Crystal  Case  Functional  Remark  Result
the reaction HCO* → CH* + O* on Al/Cu-terminated θ-CuAl2(101)  -  harmonic transition-state theory on RPBE//rev-vdW-DF2  the surface itself rearranges  log10 of the forward rate coefficient in s⁻¹ at 200 °C 10.7; log10 of the forward rate coefficient in s⁻¹ at 300 °C 11.2; log10 of the forward rate coefficient in s⁻¹ at 400 °C 11.5
Co(tmeda)Cl₂(ads) + SiI₃(ads) → Co(tmeda)Cl(ads) + SiClI₃(ads) on CoSi₂(110) with mixed Co/Si termination  tmeda: tetramethylethylenediamine  harmonic transition-state theory on RPBE//rev-vdW-DF2  close to its periodic image, so may depend on the cell's size; only an estimate, as no saddle converged  log10 of the forward rate coefficient in s⁻¹ per surface site at 200 °C, for unit coverages of the reactants 4.4; log10 of the forward rate coefficient in s⁻¹ per surface site at 300 °C, for unit coverages of the reactants 5.9; log10 of the forward rate coefficient in s⁻¹ per surface site at 400 °C, for unit coverages of the reactants 7.0; log10(k_rev/s⁻¹) at 300 °C, per site at unit coverages 7.0
reaction HfCpCl3* + SiI3* → HfCpCl2* + SiClI3* on Si-terminated HfSi(210) (axes b < c < a)  -  harmonic transition-state theory on RPBE//rev-vdW-DF2  an adsorbate has partly split; the barrier may be too low, as DFT didn't follow the whole path  log10 of the forward rate coefficient in s⁻¹ per surface site at 200 °C, for unit coverages of the reactants -1.3; log10 of the forward rate coefficient in s⁻¹ per surface site at 300 °C, for unit coverages of the reactants 1.3; log10 of the forward rate coefficient in s⁻¹ per surface site at 400 °C, for unit coverages of the reactants 3.1
reaction Al(CH3CH(CH2)CH3)3* → Al(CH3CH(CH2)CH3)2* + CH3CH(CH2)CH3* on Al/Cu-terminated η2-CuAl(001) (axes b < c < a)  -  harmonic transition-state theory on r²SCAN+rVV10//rev-vdW-DF2  the same calculation in rev-vdW-DF2 missed its lab check on barriers; a pose with a barely broken bond is lower  log10 of the forward rate coefficient in s⁻¹ at 200 °C 10.0; log10 of the forward rate coefficient in s⁻¹ at 300 °C 10.4; log10 of the forward rate coefficient in s⁻¹ at 400 °C 10.7
decomposition of adsorbed SiH₃OC(CF₃)(CHC(CF₃)(O)) to adsorbed hfac and SiH₃ on Ir(111)  hfac: hexafluoroacetylacetonate  harmonic transition-state theory on rev-vdW-DF2  this method missed its lab check on barriers; the path may rise further; it probably has a faster way to split; only an estimate, as no saddle converged; further bonds break past the saddle  log10 of the forward rate coefficient in s⁻¹ at 200 °C 10.6; log10 of the forward rate coefficient in s⁻¹ at 300 °C 10.9; log10 of the forward rate coefficient in s⁻¹ at 400 °C 11.1; log10(k_rev/s⁻¹) at 300 °C, per site at unit coverages -5.2; log₁₀ of the surface reaction probability per collision from the gas phase at 300 °C -5.4
NH₃* → NH₂* + H* over the clean Al-terminated D023-ZrAl₃(110) surface  -  harmonic transition-state theory on optB88-vdW//rev-vdW-DF2  the same calculation in rev-vdW-DF2 missed its lab check on barriers  log10 of the forward rate coefficient in s⁻¹ at 200 °C 4.1; log10 of the forward rate coefficient in s⁻¹ at 300 °C 5.5; log10 of the forward rate coefficient in s⁻¹ at 400 °C 6.6; log10(k_rev/s⁻¹) at 300 °C, per site at unit coverages -2.3; log₁₀ of the surface reaction probability per collision from the gas phase at 300 °C -2.1
surface reaction HCOOH* → HCO* + OH* on the (211) facet of Rh precovered with 1.7 acac nm⁻²  1.78 nm² cell, acac: acetylacetonate  harmonic transition-state theory on RPBE//rev-vdW-DF2  -  log10 of the forward rate coefficient in s⁻¹ at 200 °C 5.3; log10 of the forward rate coefficient in s⁻¹ at 300 °C 6.4; log10 of the forward rate coefficient in s⁻¹ at 400 °C 7.2; log10(k_rev/s⁻¹) at 300 °C, per site at unit coverages 2.2
the reaction Si3H8* → SiH3SiH2SiH2* + H* on Si-terminated NbSi2(10-12) precovered with 7.8 CH3 per nm²  1.53 nm² cell  harmonic transition-state theory on optB88-vdW//rev-vdW-DF2  the same calculation in rev-vdW-DF2 missed its lab check on clean surfaces' barriers; the surface itself rearranges; it may split as it lands; may include a further rebuilding of the surface; getting through the layer probably has a higher barrier  log10 of the forward rate coefficient in s⁻¹ at 200 °C 8.9; log10 of the forward rate coefficient in s⁻¹ at 300 °C 9.3; log10 of the forward rate coefficient in s⁻¹ at 400 °C 9.5
reaction Al(iPr-amd)(CH3)* → Al(iPr-amd)* + CH3* on Co(0001)  iPr-amd: N,N'-diisopropylacetamidinate  harmonic transition-state theory on rev-vdW-DF2  this method missed its lab check on barriers  log10 of the forward rate coefficient in s⁻¹ at 200 °C -3.2; log10 of the forward rate coefficient in s⁻¹ at 300 °C -0.5; log10 of the forward rate coefficient in s⁻¹ at 400 °C 1.4; log10(k_rev/s⁻¹) at 300 °C, per site at unit coverages -4.8
NH₂(ads) → NH(ads) + H(ads) on Al-terminated NiAl(100)  -  harmonic transition-state theory on RPBE//rev-vdW-DF2  -  log10 of the forward rate coefficient in s⁻¹ at 200 °C 0.9; log10 of the forward rate coefficient in s⁻¹ at 300 °C 3.1; log10 of the forward rate coefficient in s⁻¹ at 400 °C 4.6; log10(k_rev/s⁻¹) at 300 °C, per site at unit coverages 5.2
the reaction AlH2(EtCp)* → AlH2* + (EtCp)* on Al-terminated Ni2Al3(10-11)  -  harmonic transition-state theory on r²SCAN+rVV10//rev-vdW-DF2  the same calculation in rev-vdW-DF2 missed its lab check on barriers; an adsorbate's ring lies on the surface, and has nearly left its metal  log10 of the forward rate coefficient in s⁻¹ at 200 °C 8.1; log10 of the forward rate coefficient in s⁻¹ at 300 °C 9.4; log10 of the forward rate coefficient in s⁻¹ at 400 °C 10.4
the reaction NH3* → NH2* + H* on Ru(10-15) precovered with 8.9 NH per nm²  1.35 nm² cell  harmonic transition-state theory on r²SCAN+rVV10//rev-vdW-DF2  the same calculation in rev-vdW-DF2 missed its lab check on clean surfaces' barriers  log10 of the forward rate coefficient in s⁻¹ at 200 °C 1.7; log10 of the forward rate coefficient in s⁻¹ at 300 °C 3.9; log10 of the forward rate coefficient in s⁻¹ at 400 °C 5.4; log10(k_rev/s⁻¹) at 300 °C, per site at unit coverages -0.4; log10 of the reactive sticking probability at 300 °C, assuming no blocking by the layer -4.2
the reaction Ni(CH2CHCH2)(Cp)* + H* → Ni(Cp)* + CH3CHCH2* on Ni/Si-terminated NiSi(010) (axes b < a < c)  -  harmonic transition-state theory on RPBE//rev-vdW-DF2  a lower path, on which other bonds change too, may exist; the barrier may be far too high, as the path may not begin at the reactant's lowest pose; only an estimate, as no saddle converged  log10 of the forward rate coefficient in s⁻¹ per surface site at 200 °C, for unit coverages of the reactants 6.2; log10 of the forward rate coefficient in s⁻¹ per surface site at 300 °C, for unit coverages of the reactants 7.5; log10 of the forward rate coefficient in s⁻¹ per surface site at 400 °C, for unit coverages of the reactants 8.4; log10(k_rev/s⁻¹) at 300 °C, per site at unit coverages -10.1
reaction Mo(N(CH3)2)4* → Mo(N(CH3)2)3* + N(CH3)2* on Mo(321) precovered with 3.0 N(CH3)2 per nm²  slab area 1.67 × 10⁻¹⁴ cm² per cell  harmonic transition-state theory on r²SCAN+rVV10//rev-vdW-DF2  the same calculation in rev-vdW-DF2 missed its lab check on clean surfaces' barriers; may be too fast, as any rise to the separated fragments isn't counted  log10 of the forward rate coefficient in s⁻¹ at 200 °C 10.4; log10 of the forward rate coefficient in s⁻¹ at 300 °C 10.9; log10 of the forward rate coefficient in s⁻¹ at 400 °C 11.2; log10 of the reactive sticking probability at 300 °C, assuming no blocking by the layer 0.0
the reaction Sc(acac)3* → Sc(CH3C(O)CHC(CH2)O)(acac)2* + H* on Sc/Si-terminated ScSi(010) (axes c < a < b)  acac: acetylacetonate  harmonic transition-state theory on RPBE//rev-vdW-DF2  -  log10 of the forward rate coefficient in s⁻¹ at 200 °C 5.3; log10 of the forward rate coefficient in s⁻¹ at 300 °C 6.7; log10 of the forward rate coefficient in s⁻¹ at 400 °C 7.7; log10(k_rev/s⁻¹) at 300 °C, per site at unit coverages 3.2; log₁₀ of the surface reaction probability per collision from the gas phase at 300 °C 0.0
*Hf(CH₃) → *Hf + *CH₃ on HfN(100), Hf/N-terminated  -  harmonic transition-state theory on r²SCAN+rVV10//rev-vdW-DF2  the same calculation in rev-vdW-DF2 missed its lab check on barriers  log10 of the forward rate coefficient in s⁻¹ at 200 °C 1.1; log10 of the forward rate coefficient in s⁻¹ at 300 °C 3.2; log10 of the forward rate coefficient in s⁻¹ at 400 °C 4.6; log10(k_rev/s⁻¹) at 300 °C, per site at unit coverages 7.6
reaction Sc(Me-amd)3* + H* → Sc(Me-amd)2* + HMe-amd* on Al/Sc-terminated Al3Sc(111) precovered with 6.9 H per nm²  2.03 nm² cell, HMe-amd: N,N'-dimethylacetamidine, Me-amd: N,N'-dimethylacetamidinate  harmonic transition-state theory on optB88-vdW//rev-vdW-DF2  the same calculation in rev-vdW-DF2 missed its lab check on clean surfaces' barriers; the search may have missed a lower arrangement of the layer; the barrier may be too low, as DFT didn't follow the whole path; a lower path may have been missed; only an estimate, as no saddle converged; may be too fast, as any rise to the separated fragments isn't counted  log10 of the forward rate coefficient in s⁻¹ per surface site at 200 °C, for unit coverages of the reactants -0.9; log10 of the forward rate coefficient in s⁻¹ per surface site at 300 °C, for unit coverages of the reactants 1.6; log10 of the forward rate coefficient in s⁻¹ per surface site at 400 °C, for unit coverages of the reactants 3.3
Cl transfer to the surface (MoO₂Cl₂* → MoO₂Cl* + Cl*) on the Si-terminated Mo₃Si(110) slab with a preadsorbed O layer of 11.8 atoms nm⁻²  slab area 1.35 × 10⁻¹⁴ cm² per cell  harmonic transition-state theory on rev-vdW-DF2  this method missed its lab check on clean surfaces' barriers; the surface itself rearranges; the layer rearranges into a higher form than its reference, and a lower one may exist; it may split as it lands; the layer has a lower arrangement that the search missed  log10 of the forward rate coefficient in s⁻¹ at 200 °C 7.1; log10 of the forward rate coefficient in s⁻¹ at 300 °C 8.0; log10 of the forward rate coefficient in s⁻¹ at 400 °C 8.6
Si₂Cl₆* → SiCl₂SiCl₃* + Cl* on the Si-terminated tetragonal MoSi₂(112) surface with 3.2 N(CH₃)₂/nm² preadsorbed  slab area 1.24 × 10⁻¹⁴ cm² per cell  harmonic transition-state theory on rev-vdW-DF2  this method missed its lab check on clean surfaces' barriers; the barrier may be too low, as DFT didn't follow the whole path; may be too fast, as any rise to the separated fragments isn't counted  log10 of the forward rate coefficient in s⁻¹ at 200 °C 4.1; log10 of the forward rate coefficient in s⁻¹ at 300 °C 5.7; log10 of the forward rate coefficient in s⁻¹ at 400 °C 6.8; log10 of the reactive sticking probability at 300 °C, assuming no blocking by the layer -6.6
the reaction SiH4* + Cl* → SiH3* + HCl* on Si-terminated TaSi2(10-12) precovered with 9.2 Cl per nm²  1.53 nm² cell  harmonic transition-state theory on RPBE//rev-vdW-DF2  the surface itself rearranges; an adsorbed state may be short-lived; the layer rearranges into a higher form than its reference, and a lower one may exist; the layer has a lower arrangement that the search missed; the barrier may be too high, as the path starts above the reactants' lowest state; may include a further rebuilding of the surface; the layer is metastable; only an estimate, as no saddle converged  log10 of the forward rate coefficient in s⁻¹ per surface site at 200 °C, for unit coverages of the reactants -32.5; log10 of the forward rate coefficient in s⁻¹ per surface site at 300 °C, for unit coverages of the reactants -25.1; log10 of the forward rate coefficient in s⁻¹ per surface site at 400 °C, for unit coverages of the reactants -19.9
reaction SiHCl3* → SiCl3* + H* on Si-terminated IrSi(011) (axes b < a < c) precovered with 2.5 CH2CHCH2 per nm²  slab area 1.57 × 10⁻¹⁴ cm² per cell  harmonic transition-state theory on RPBE//rev-vdW-DF2  the saddle has no imaginary mode on a rigid slab; may be too fast, as any rise to the separated fragments isn't counted; the reactant is unbound in this method, so this means little  log10 of the forward rate coefficient in s⁻¹ at 200 °C -1.8; log10 of the forward rate coefficient in s⁻¹ at 300 °C 0.7; log10 of the forward rate coefficient in s⁻¹ at 400 °C 2.4
reaction Ru(tmm)(CO)3* → Ru(tmm)(CO)2* + CO* on Al-terminated RuAl(100) precovered with 3.1 CH3CH(CH2)CH3 per nm²  1.61 nm² cell, tmm: trimethylenemethane  harmonic transition-state theory on RPBE//rev-vdW-DF2  may be too fast, as any rise to the separated fragments isn't counted; the reactant is unbound in this method, so this means little  log10 of the forward rate coefficient in s⁻¹ at 200 °C 2.6; log10 of the forward rate coefficient in s⁻¹ at 300 °C 4.1; log10 of the forward rate coefficient in s⁻¹ at 400 °C 5.2
SiH₃CH₃* → CH₃* + SiH₃* over CoSi(100) terminated by Co and Si, Cl precoverage 8.5 nm⁻²  slab area 1.17 × 10⁻¹⁴ cm² per cell  harmonic transition-state theory on r²SCAN+rVV10//rev-vdW-DF2  the same calculation in rev-vdW-DF2 missed its lab check on clean surfaces' barriers; the surface itself rearranges; the saddle has no imaginary mode on a rigid slab; the layer rearranges into a higher form than its reference, and a lower one may exist; the slab's lower magnetic state isn't used  log10 of the forward rate coefficient in s⁻¹ at 200 °C -18.7; log10 of the forward rate coefficient in s⁻¹ at 300 °C -13.9; log10 of the forward rate coefficient in s⁻¹ at 400 °C -10.5; log10(k_rev/s⁻¹) at 300 °C, per site at unit coverages 0.6
Ta(NH₃)I* → Ta(NH₂)(HI)* on the N-terminated ε-TaN(101̄1) surface  -  harmonic transition-state theory on optB88-vdW//rev-vdW-DF2  the same calculation in rev-vdW-DF2 missed its lab check on barriers; the path's real top is probably higher; only an estimate, as no saddle converged  log10 of the forward rate coefficient in s⁻¹ at 200 °C -3.8; log10 of the forward rate coefficient in s⁻¹ at 300 °C -1.0; log10 of the forward rate coefficient in s⁻¹ at 400 °C 1.0; log10 of the reverse rate constant in s⁻¹ at 300 °C 9.6